{"compound": "GaAl2N2As", "space_group": "I4mm", "method": "rMS-RPBEl", "V/N [Å³ per atom]": 12.8}
{"compound": "CdNaF3", "space_group": "Pm-3m", "method": "evGW0@r2SCAN", "calculated VBM–CBM gap [eV]": 6.28}